First-principles data

trigonal SrCaN in P3m1, No. 156
functional: r2SCAN+rVV10
formation energy from the elements: -0.81 eV/atom

triclinic Ag2SiTeS4 in P1, No. 1
functional: r2SCAN+rVV10
C45: -0.8 GPa
C46: 6.4 GPa
C56: 0.9 GPa

triclinic PbV(OH)2F3 in P-1, No. 2
functional: r2SCAN+U+rVV10
largest sphere-integrated spin magnetisation: 1.51 μB

orthorhombic SrCaPd in Pnma, No. 62
functional: r2SCAN meta-GGA
atomic volume: 30.5 Å³/atom

BaCe2CuSe5 in I4/mcm
functional: r2SCAN+rVV10
electron DOS mass m_de: 9.6 m_e
effective density of states in the conduction band at 300 K: 7.4e+20 per cm³
energy separation to the next conduction band of the same spin: 0.00 eV
hole eff. mass: 3.1 m_e
hole DOS mass m_dh: 3.3 m_e
N_V (300 K): 1.5e+20 per cm³

cubic LaCu3Co4O12 in Im-3, No. 204
functional: r2SCAN+U
V_zz at the La nucleus: 0.52 ×10²¹ V/m²
EFG asymmetry parameter η at the La site: 0.40
modulus of the lanthanum nuclear quadrupole coupling e²Qq/h: 2.57 MHz
maximum lanthanum nuclear quadrupole resonance (NQR) frequency: 0.541 MHz
V_zz at the Cu nucleus: -14.1 ×10²¹ V/m²
EFG asymmetry parameter η at the Cu site: 0.12

orthorhombic Hf2Ni2Al in Cmmm, No. 65
functional: r2SCAN meta-GGA
ρλ figure of merit along the worst transport axis: 18.7 ×10⁻¹⁶ Ω m²

Sr3Ir3Ga8 in Immm
functional: r2SCAN meta-GGA
Fermi-level density of states: 0.45 per eV per atom

Li2FeV(PO4)2(OH)2 in P-1
functional: r2SCAN+U shifted to the HSE06 gap
index of refraction at 28° to the b-axis for a wavelength of 589 nm: 1.80
refractive index for 589 nm light polarised at an angle of 28° to the a-axis: 1.83
RI at 589 nm (34° from the c axis): 1.85

hexagonal RaGa2 in P6/mmm, No. 191
functional: r2SCAN meta-GGA
average interband ε₂ between 800 and 2500 nm: 24

zinc-blende AlAs in F-43m
functional: r2SCAN meta-GGA
energy separation between the two highest valence bands: 0.00 eV

monoclinic Pd2Au in C2/c, No. 15
functional: r2SCAN meta-GGA
DOS at E_F with SOC: 1.39 per eV per atom